{"formula": "amorphous InGaZnO4 of low density (4.75 g/cm³)", "case": "O atom (bonded to 2 In and 1 Zn at 1.82 to 2.12 Å), defect-free, quenched sample 7", "xc": "r2SCAN with semicore states", "remark": "such values missed their lab check; a learned potential made the glass; the sign means little, as η is near 1", "quadrupole coupling C_Q of ¹⁷O [MHz]": 2.73}